DFT results

initially bare TiN(100), after adsorbing 16.8 H per nm², 0.71 nm² cell by r2SCAN+rVV10 (remark: a rebuilt layer, which a real surface needn't reach; from a provisional projection) => mean ICOHP of the intact back bonds to N before the modification (surface Ti bonded to 1 H of the added atoms) -3.35 eV, mean ICOHP of the intact back bonds to N after the modification (surface Ti bonded to 1 H of the added atoms) -3.26 eV
clean Ge(001)-2x1, reaction SiH2Cl2(g) → SiHCl2* + H* (dissociative adsorption; SiHCl2 goes to the Ge atom and H to the Si atom) at the two atoms of one dimer (bare Ge and bare Si), 2.56 nm² surface cell by r2SCAN+rVV10 (remark: not checked against measurements) => adsorption energy before reaction (negative if bound) -0.53 eV, reaction energy (from the separated reactants to the product) -2.07 eV
baddeleyite-type HfO2, Re(Hf), total magnetic moment 0 μB for q = -3 and 1 μB for q = -4, metastable configuration at q = -3 by HISS (remark: one charge is never the lowest (negative U); a lower electronic state was found; such values missed their lab check) => relaxation energy (charge -3, from the geometry of charge -4) 1.06 eV, Huang Rhys factor (charge -3, from the geometry of charge -4) 27, effective phonon energy (charge -3, along the -3/-4 configuration coordinate) 33 meV, relaxation energy (charge -4, from the geometry of charge -3) 1.08 eV, Huang Rhys factor (charge -4, from the geometry of charge -3) 27, effective phonon energy (charge -4, along the -3/-4 configuration coordinate) 33 meV
the gas-phase dissociative ionization e⁻ + XeF → Xe + F⁺ + 2 e⁻ by r2SCAN-D4//ωB97X-D3(BJ) (remark: not checked against measurements) => thermochemical threshold energy at 0 K 18.04 eV
the reaction SiHCH3* → SiCH3* + H* on Ni(111) by optB88-vdW//rev-vdW-DF2 (remark: the same calculation in rev-vdW-DF2 missed its lab check; a stray imaginary mode, so a lower structure may lie near; no saddle was found on the path) => energy of the proposed path's top above the adsorbed reactant 0.00 eV
gaseous Al(tBu)2⁺, singlet, cation of: bis(tert-butyl)aluminium by ωB97X-D3(BJ) => zero-point energy 6.603 eV
Ta(cyclo[CCHCHCHCH])(CO)4* → Ta(CO)4* + cyclo[CCHCHCHCH]* on Al-terminated Al3Ta(110) by harmonic transition-state theory on rev-vdW-DF2 (remark: this method missed its lab check on barriers) => log10 of the forward rate constant in s⁻¹ (200 °C) 9.9, log10 of the forward rate constant in s⁻¹ (300 °C) 10.5, log10 of the forward rate constant in s⁻¹ (400 °C) 10.9, log10 of the backward rate constant in s⁻¹ (300 °C, per site at unit coverages) 9.8
amorphous InGaZnO4 cooled from the melt at 3 K/ps, O atom (bonded to 2 In and 2 Ga; to 1 In and 2 Ga without the defect; 3.53 Å from the defect) at an O vacancy (charge +2; the missing O was bonded to 2 In, 1 Ga and 1 Zn; nearest metals In at 2.0 Å, Zn at 2.1 Å, Ga at 2.3 Å, In at 2.8 Å and In at 2.8 Å) by LAK on r2SCAN geometries (remark: such values missed their lab check; a learned potential made the glass; includes a lasting rearrangement of the glass) => quadrupole coupling C_Q of ¹⁷O -2.24 MHz
atomic H adsorbed on fluorinated hexagonal La2O3(0001), with 15.0 F per nm², adsorbate surface density 0.83 × 10¹⁸ m⁻² by r2SCAN+rVV10 (remark: not checked against measurements; one of several forms of this termination; the surface is metastable, as it has a lower form) => adsorption energy (negative if bound) -0.78 eV, adsorption energy (against half a free H2 molecule) 1.56 eV
(001)-oriented SrIrO3/P4mm-BaTiO3/SrIrO3 heterostructure with IrO2-terminated electrodes under short-circuit boundary conditions, 17 cation planes thick, ending in BaO, cubic perovskite SrIrO3 strained to fit the film, abrupt single-domain model, at the interface that the polarization points toward by r2SCAN+rVV10 (remark: not checked against measurements) => areal density of contacts from the film's O to the electrode's Ir 6.4 per nm², shortest length of contacts from the film's O to the electrode's Ir 2.02 Å, mean length of contacts from the film's O to the electrode's Ir 2.02 Å, areal density of contacts from the film's Ba to the electrode's O 25.4 per nm², shortest length of contacts from the film's Ba to the electrode's O 2.90 Å, mean length of contacts from the film's Ba to the electrode's O 2.90 Å
GaP, Vac(P), lowest formation energy configuration for each q by r2SCAN (remark: not checked against measurements) => isotropic principal value of the elastic dipole (positive if it expands the crystal) (charge +1, Fermi level at the valence band top) -3.6 eV
the gas-phase dissociation Al(NCO) → Al + NCO by B2GP-PLYP-D3(BJ)//ωB97X-D3(BJ) (remark: not checked against measurements) => bond dissociation energy at 0 K 5.38 eV